Calculated properties

* a-HfO2 (6.7 OH/nm²), C atom (in C6H17HfN2O; bonded to 2 H, N and C; 1.1 Å below the adsorbate-free surface's top heavy atom) of the adsorbed product of the step O-Hf(NEtMe)3* + H2O → O-Hf(NEtMe)2(OH)* + HNEtMe (earlier: Hf(NEtMe)4 binds at O-H and loses NEtMe as HNEtMe), coverage 0.84 per nm²: PBEsol ΔSCF on r2SCAN+rVV10 geometries (remark: its lab check passed, but had no case like this; one small patch, and a learned potential made the glass; the product may have lower forms) binding energy E_b of the carbon 1s level with respect to the vacuum level of the surface without adsorbates (calibrated to one measured line) 289.58 eV
* amorphous SiO2 with 2.1 OSiMe3 and 2.1 OH per nm², C atom (in C11H20O2; bonded to H and 2 C) of reacted 2,2,6,6-tetramethyl-3,5-heptanedione (enol) (turned into C12H23O2 (with CH3 from the slab, on Si)), coverage 0.69 per nm²: PBEsol ΔSCF on r2SCAN+rVV10 geometries (remark: its lab check passed, but had no case like this; one small patch, and a learned potential made the glass; the surface is metastable, as it has a lower form; other products may be lower) binding energy E_b of the carbon 1s level with respect to the vacuum level of the surface without adsorbates (calibrated to one measured line) 288.48 eV
* α-Al2O3 (0001) (hydroxylated, bridging OH: 15.3 nm⁻²), C atom (in a molecule with no bond to the surface; bonded to 2 H, O and C) of intact adsorbed SiMe3(OEt), coverage 0.73 per nm²: PBEsol ΔSCF on r2SCAN+rVV10 geometries (remark: its lab check passed, but had no case like this) binding energy E_b of the carbon 1s level with respect to the vacuum level of the surface without adsorbates (calibrated to one measured line) 291.20 eV
* beta-Si3N4 (0001) (clean surface), C atom (in C2H7Si; bonded to 3 H and Si; one of 2 alike) of reacted SiHMe3 (split into C2H7Si (on N and Si) and CH3 (on Si)), coverage 0.67 per nm²: HSE06 ΔSCF on r2SCAN+rVV10 geometries (remark: its lab check passed, but had no case like this; the surface is metastable, as it has a lower form; other products may be lower) binding energy E_b of the carbon 1s level with respect to the vacuum level of the surface without adsorbates (calibrated to one measured line) 289.94 eV
* adsorbate-free Ru(0001), C atom (in C14H18Ru; bonded to 3 C) of reacted Ru(EtCp)2 (rearranged), coverage 0.99 per nm²: RPBE ΔSCF on r2SCAN+rVV10 geometries (remark: its lab check passed, but had no case like this; other products may be lower) C 1s BE (vs. E_F, one-point calibration to experiment) 284.10 eV